compound; symmetry; theory; result
FeNiPt; Cmmm; DFT-r2SCAN; "ρ 13.35 g cm⁻³; formation energy with respect to competing phases 23 meV per atom; cohesive energy of the solid 5.25 eV/atom; DOS at the Fermi level 0.75 per eV per atom"
ScMg₂Si₂; P4/mbm, no. 127; DFT-r2SCAN; cell volume per atom 18.9 Å³ per atom